DFT results

r2SCAN+rVV10 predicts that Bi₂Y₃As (space group No. 164) has a ρλ product along the least favorable axis of 67.4 ×10⁻¹⁶ Ω m². DFT (r2SCAN) predicts that Zn₅ZrY₄ (space group No. 123) has a ρλ product along the least favorable axis of 19.5 ×10⁻¹⁶ Ω m². DFT (r2SCAN) predicts that Ir₆HfSc (space group No. 123) has a ρλ product along the least favorable axis of 7.69 ×10⁻¹⁶ Ω m². DFT (r2SCAN) gives Tb₅Ge₃C (space group No. 193) a ρλ product along the least favorable axis of 73.7 ×10⁻¹⁶ Ω m². DFT (r2SCAN) gives Ga₄PdIr₂Sr (space group No. 166) a ρλ product along the least favorable axis of 49.4 ×10⁻¹⁶ Ω m². r2SCAN+rVV10 predicts that BaAu2SbAs (space group P21/m) has a ρλ product along the least favorable axis of 44.0 ×10⁻¹⁶ Ω m². r2SCAN+rVV10 predicts that Ag2AuGeSe4 (space group I-4) has a ρλ product along the least favorable axis of 30.4 ×10⁻¹⁶ Ω m². DFT (r2SCAN) predicts that SnGa₄Zn₂ (space group No. 12) has a ρλ product along the least favorable axis of 10.8 ×10⁻¹⁶ Ω m². DFT (r2SCAN) predicts that YFeSi2 (space group P21/m) has a ρλ product along the least favorable axis of 42.8 ×10⁻¹⁶ Ω m². DFT (r2SCAN) gives La5B2N6 (space group C2/m) a ρλ product along the least favorable axis of 179 ×10⁻¹⁶ Ω m². DFT (r2SCAN) gives Sn₂GaPd₆ (space group No. 189) a ρλ product along the least favorable axis of 13.4 ×10⁻¹⁶ Ω m². DFT (r2SCAN) predicts that ZnFeZr₆ (space group No. 139) has a ρλ product along the least favorable axis of 36.6 ×10⁻¹⁶ Ω m². r2SCAN+rVV10 gives AuTlSe (space group No. 74) a ρλ product along the least favorable axis of 705 ×10⁻¹⁶ Ω m². DFT (r2SCAN) predicts that TiMn4Al3 (space group P4/mmm) has a ρλ product along the least favorable axis of 24.9 ×10⁻¹⁶ Ω m² and a spin polarisation of the current of 48 %. r2SCAN+rVV10 gives RhNb₂Se₆ (space group No. 12) a ρλ product along the least favorable axis of 381 ×10⁻¹⁶ Ω m². DFT (r2SCAN) gives Al₂Cu₃Mg₂ (space group No. 166) a ρλ product along the least favorable axis of 14.0 ×10⁻¹⁶ Ω m². DFT (r2SCAN) gives CaPd2Al9 (space group I41/amd) a ρλ product along the least favorable axis of 27.7 ×10⁻¹⁶ Ω m². DFT (r2SCAN) gives InLa₄Si₃ (space group No. 25) a ρλ product along the least favorable axis of 71.3 ×10⁻¹⁶ Ω m² and a spin polarisation of the current of 1 %. DFT (r2SCAN) predicts that GaIn₆Mg₂ (space group No. 12) has a ρλ product along the least favorable axis of 11.9 ×10⁻¹⁶ Ω m². DFT (r2SCAN) gives Al₃Ag₄MgY₂ (space group No. 115) a ρλ product along the least favorable axis of 15.7 ×10⁻¹⁶ Ω m². DFT (r2SCAN) gives TiMn₃Ag₃S₈ (space group No. 166) a ρλ product along the least favorable axis of 64.8 ×10⁻¹⁶ Ω m² and a spin polarisation of the current of 100 %. DFT (r2SCAN) gives Zn₂Ba₂Si (space group No. 12) a ρλ product along the least favorable axis of 72.1 ×10⁻¹⁶ Ω m² and a spin polarisation of the current of -19 %. DFT (r2SCAN) gives ZnV₇ (space group No. 166) a ρλ product along the least favorable axis of 10.3 ×10⁻¹⁶ Ω m² and a spin polarisation of the current of -2 %. DFT (r2SCAN) gives ZnAu₂Cu₂ (space group No. 12) a ρλ product along the least favorable axis of 8.42 ×10⁻¹⁶ Ω m².